DFT results

Task: estimate the DFT-r2SCAN result for AcAlSi2 in P-3m1.
Answer: bulk modulus 73 GPa

Q: What does DFT-r2SCAN give for AlNaSiO₄ in P6̄?
A: The density ρ is 3.89 g/cm^3, the E_compound − E_competing phases is 190 meV per atom and the atomisation energy per atom is 5.74 eV atom⁻¹.
In the lab, AlNaSiO4 (nepheline, P63) shows a density of 2.6 g/cm³.